Calculated properties

Calculations on Ni2La4C5 [Pmm2, orthorhombic] with DFT-r2SCAN yield an absorptive part ε_2 of the interband dielectric function averaged from 800 to 2500 nm of 14. Calculations on Th4SiPTe2 [P2/m, monoclinic] with r²SCAN+rVV10 yield an absorptive part ε_2 of the interband dielectric function averaged from 800 to 2500 nm of 18. With r²SCAN+rVV10, we obtain for SrAgSb2 [Pnma] an absorptive part ε_2 of the interband dielectric function averaged from 800 to 2500 nm of 23. Calculations on Ru2BaSb2 [I4/mmm, tetragonal] with r²SCAN+rVV10 yield an absorptive part ε_2 of the interband dielectric function averaged from 800 to 2500 nm of 19. Calculations on SnAu2Y [P6_3/mmc, hexagonal] with DFT-r2SCAN yield an absorptive part ε_2 of the interband dielectric function averaged from 800 to 2500 nm of 33. Calculations on Ir3DyB2 [P6/mmm, hexagonal] with DFT-r2SCAN yield an absorptive part ε_2 of the interband dielectric function averaged from 800 to 2500 nm of 30. With DFT-r2SCAN, we obtain for Au12Pd3Mg [P4/mmm, tetragonal] an absorptive part ε_2 of the interband dielectric function averaged from 800 to 2500 nm of 20. Calculations on FeNi5Pd2 [I4/mmm] with DFT-r2SCAN yield an absorptive part ε_2 of the interband dielectric function averaged from 800 to 2500 nm of 53.